Computed values

When adsorbed SF6 on the NH-terminated TiN(111) surface, with NH groups occupying all of the next N positions (molecular adsorption, coverage 1.08 nm⁻²) is calculated with r2SCAN+rVV10 (remark: an idealized termination; at best metastable, as a reacted form is lower in r2SCAN+rVV10), the deformation energy of the surface is 0.01 eV, the deformation energy of the adsorbate is 0.13 eV, the interaction energy of the deformed adsorbate and surface is -0.41 eV and the nonlocal dispersion term of the adsorption energy is -0.20 eV.

When CO2 adsorbed on the clean m-ZrO2(-111) surface (molecular adsorption, coverage 0.75 nm⁻²) is calculated with r2SCAN+rVV10, the deformation energy of the surface is 1.84 eV, the deformation energy of the adsorbate is 2.79 eV, the interaction energy of the deformed adsorbate and surface is -6.02 eV, the nonlocal dispersion term of the adsorption energy is -0.27 eV, the zero-point energy change on adsorption is 0.07 eV and the highest harmonic wavenumber of the adsorbate is 1560 cm-1.

When atomic O adsorbed on bare Ge(111), with adatoms and rest atoms (2×2) (coverage of 0.60 × 10¹⁴ cm⁻²) is calculated with r2SCAN+rVV10, the deformation energy of the surface is 0.27 eV, the interaction energy of the deformed adsorbate and surface is -5.74 eV, the nonlocal dispersion term of the adsorption energy is -0.06 eV, the zero-point energy change on adsorption is 0.08 eV and the highest harmonic wavenumber of the adsorbate is 620 cm-1.

We ran r2SCAN+rVV10 on GaMe2(OiPr) adsorbed on bare Cu(111) (molecular adsorption, coverage 0.67 nm⁻²) and found that its deformation energy of the surface is 0.07 eV, its deformation energy of the adsorbate is 1.14 eV, its interaction energy of the deformed adsorbate and surface is -2.87 eV and its nonlocal dispersion term of the adsorption energy is -0.68 eV.